We ran transition-state theory on rev-vdW-DF2//r2SCAN+rVV10 on the reaction ZnEt2 → ZnEt* + Et* (ZnEt2 = diethylzinc) at a full inhibitor layer of aniline (bound by aniline → C6H6N* + ½ H2; 4.5 per nm²), less one molecule per cell, on clean TiN(100) surface (1.78 nm² supercell, gas pressure 10 Pa) (remark: not checked against measurements; with estimated vibrations) and found that its log10 of the reverse rate constant in s⁻¹ at 250 °C is 9.2.
We ran r2SCAN+rVV10 on the reaction Ru(acac)2(CO)2 → Ru(acac)(CO)2* + acac* (Ru(acac)2(CO)2 = bis(acetylacetonato)dicarbonylruthenium) on bare Co(0001) (1.47 nm² cell) (remark: this method missed its lab check on barriers; a higher saddle may lie on the way) and found that its E_TS − E(separated reactants) is -1.30 eV.
We ran rev-vdW-DF2//r2SCAN+rVV10 on the reaction Ru(PhEt)(Et-chd) → Ru(PhEt)* + Et-chd (with further changes of bonds; Ru(PhEt)(Et-chd) = (1-ethyl-1,4-cyclohexadiene)(ethylbenzene)ruthenium) on α-cristobalite SiO₂(101) surface with 4.9 Si-H groups per nm² (1.63 nm² supercell) (remark: r2SCAN+rVV10 missed its lab check on barriers; a lower path may exist; from a constrained structure, not a true saddle) and found that its activation barrier from the adsorbed state is 1.57 eV and its E_TS − E(separated reactants) is 0.97 eV.
We ran transition-state theory on optB88-vdW//r2SCAN+rVV10 on the reaction [C6H6N]* + HfCp(OMe)3 → OMe* + [C6H6N]Hf(C5H5)(OMe)2 (HfCp(OMe)3 = (cyclopentadienyl)trimethoxohafnium) at a full inhibitor layer of aniline (bound by aniline + OH* → C6H6N* + H2O; 4.2 per nm²), less one molecule per cell, on non-crystalline HfO₂ with 6.7 surface OH groups per square nanometer (1.19 nm² supercell, gas pressure 10 Pa) (remark: not checked against measurements; from a constrained structure, not a true saddle; one patch of a glass that a learned potential made; the products lie above the transition state; with estimated vibrations) and found that its log10 of the forward rate constant from the adsorbed state (s⁻¹) at 250 °C is -4.0.
We ran optB88-vdW//r2SCAN+rVV10 on the reaction Ta(NMe2)5 → Ta(NMe2)4* + NMe2* (Ta(NMe2)5 = pentakis(dimethylamido)tantalum) at a full inhibitor layer of aniline (bound by aniline → C6H6N* + ½ H2; 3.9 per nm²), less one molecule per cell, on bare cubic TaN(100), distorted (1.54 nm² cell) (remark: not checked against measurements; a product has no bond to the surface, and might desorb; its electronic state is in doubt; the ideal slab's distortion is peculiar to this cell) and found that its energy of the adsorbed products relative to the separated reactants is -0.33 eV.
We ran transition-state theory on rev-vdW-DF2//r2SCAN+rVV10 on the reaction C4H9S* + NH3 → BuSH + NH2* at a full inhibitor layer of butanethiol (bound by BuSH → C4H9S* + ½ H2; 6.1 per nm²) on bare W(110) surface (1.48 nm² supercell, gas pressure 10 Pa) (remark: r2SCAN+rVV10 missed its lab check on layers' densities and losses; includes a rearrangement of the surface) and found that its Arrhenius activation energy for reaction from the adsorbed state (250 °C) is 1.17 eV and its log10 of the forward rate constant from the adsorbed state (s⁻¹) at 250 °C is 1.8.
We ran transition-state theory on HSE06-D3(BJ)//r2SCAN+rVV10 on the reaction [C4H9S]* + Ru(tmm)(CO)3 → [C4H9S]Ru(tmm)(CO)2* + CO (Ru(tmm)(CO)3 = tricarbonyl(trimethylenemethane)ruthenium) at a full inhibitor layer of butanethiol (bound by BuSH + OH* → C4H9S* + H2O; 5.7 per nm²) on wurtzite CoO(0001) with 5.7 bridging OH per nm² (a model of native cobalt oxide) (1.40 nm² supercell, gas pressure 10 Pa) (remark: not checked against measurements; from a constrained structure, not a true saddle; the final products' energy is unknown; with estimated vibrations) and found that its log10(net TOF / s⁻¹) at 150 °C, without competing reactions is -74.4, its log10(net TOF / s⁻¹) at 250 °C, without competing reactions is -60.3 and its log10(net TOF / s⁻¹) at 350 °C, without competing reactions is -50.7.
When the reaction [C5H14NSi]* + Hf(NMe2)4 → NMe2* + [C5H14NSi]Hf(NMe2)3* (Hf(NMe2)4 = tetrakis(dimethylamido)hafnium) at a full inhibitor layer of (dimethylamino)trimethylsilane (bound by SiMe3(NMe2) → SiC5H14N* + ½ H2; 1.9 per nm²) on bare Ir(111) (1.59 nm² cell, gas at 10 Pa) is calculated with transition-state theory on rev-vdW-DF2//r2SCAN+rVV10 (remark: not checked against measurements; the product can fall back, so it assumes a further step that takes 1 s; with estimated vibrations), the log10(net TOF / s⁻¹) at 150 °C, without competing reactions is -30.6, the log10(net TOF / s⁻¹) at 250 °C, without competing reactions is -28.7 and the log10(net TOF / s⁻¹) at 350 °C, without competing reactions is -27.4.
We ran r2SCAN+rVV10 on the reaction [C2H3O2]* + MoO2Cl2 → Cl* + [C2H3O2]MoO2Cl* at a full inhibitor layer of acetic acid (bound by AcOH + OH* → C2H3O2* + H2O; 4.1 per nm²), less one molecule per cell, on amorphous MoO3 with 4.1 OH per nm² (a model of molybdenum's native oxide) (1.46 nm² cell) (remark: not checked against measurements; a structure isn't fully relaxed; one patch of a glass that a learned potential made; the reference layer relaxed to a lower form) and found that its energy of the adsorbed products relative to the separated reactants is -0.70 eV.
When the reaction Ru(tmm)(CO)3 → Ru(tmm)(CO)2* + CO* (Ru(tmm)(CO)3 = tricarbonyl(trimethylenemethane)ruthenium) at a full inhibitor layer of ethanol (bound by EtOH → C2H5O* + ½ H2; 4.7 per nm²) on bare Cu(111) surface (1.48 nm² supercell, gas pressure 10 Pa) is calculated with transition-state theory on r2SCAN+rVV10 (remark: not checked against measurements; the inhibitors move aside, over an unknown barrier; the top may be a constrained point on the way into the layer; with estimated vibrations), the log₁₀ of the Arrhenius prefactor for the surface reaction starting from the adsorbed state, in s⁻¹, at 250 °C is 12.6, the log10 of the forward rate constant from the adsorbed state (s⁻¹) at 250 °C is 2.9, the log10 of the reverse rate constant in s⁻¹ at 250 °C is 7.4 and the log10 of forward reaction events per site per second at 250 °C, disregarding the reverse reaction is -7.8.
We ran transition-state theory on r2SCAN+rVV10 on (2,4-dimethylpentadienyl)(ethylcyclopentadienyl)ruthenium adsorbed on amorphous WO₃ with 4.1 OH/nm² (model of the native oxide on W) (1.46 nm² supercell, gas pressure 10 Pa) (remark: not checked against measurements; one patch of a glass that a learned potential made) and found that its lg θ_eq for molecular adsorption at 250 °C, with no reactions considered is -4.9.
When the reaction Mo(cht)(CO)2* + H2 → MoH(CO)2(cht·H)* (and then MoC9H10O2 leaves to the gas) on AlN(0001), with NH2 on three in four of the top Al atoms and NH3 on the rest, carrying the product of Mo(cht)(CO)3 → Mo(cht)(CO)2* + CO (1.00 nm² supercell) is calculated with r2SCAN+rVV10 (remark: the polar slab has an unscreened field), the d(H–C) of the new bond in the product is 1.16 angstrom and the d(Mo–H) of the new bond in the product is 1.73 angstrom.